Calculated properties

Formula	Space group	Case	Functional	Remark	Highest zone-center phonon frequency [cm⁻¹]
hexagonal Zr₃Sn₃N₈ (zirconium tin nitride)	P6̄	-	DFT (PBE)	without LO-TO splitting	757
tetragonal InAlSb₂ (indium aluminum antimonide)	P4̄m2	uniaxial ε_[001] = +2.4%, ε_⊥ = 0	DFT (PBEsol)	without LO-TO splitting	304
BaCdOS	R3m	on the lattice of BaSrOS	DFT (PBE)	without LO-TO splitting	270
tetragonal TiWO₅ (titanium tungsten oxide)	I4mm	-	DFT (PBE)	without LO-TO splitting	999